Calculated properties

| Compound | System | Functional | Remark | Transition level above valence band of GaN (+3/+2) [eV] |
|---|---|---|---|---|
| N vacancy near the interface of SiO2 on polar GaN surfaces | d = 5.9 Å from interface 2 into GaN, (000-1) N-face of GaN abutting SiO2, NN: 4 Ga | HISS | one site in one model; a metastable level in HSE06; not converged with the cell's size; the same calculation in HSE06 missed its lab check | 0.92 |